Calculated properties

Crystal & Case & Functional & Remark & ²⁹Si isotropic hyperfine coupling constant [MHz] & Anisotropic ²⁹Si hyperfine constant b (A∥ = a + 2b) [MHz] \\
\hline
Si (silicon) & substitutional yttrium atom, charge 0, spin 1/2, about C1 symmetry, nucleus: Si with 4 Si at 2.35 to 2.36 Å, 5.32 Å from the atom with the most spin & r2SCAN on HSE06 geometries & sensitive to the k-mesh; the isotropic part lacks core polarization & -30.4 & -3.44 \\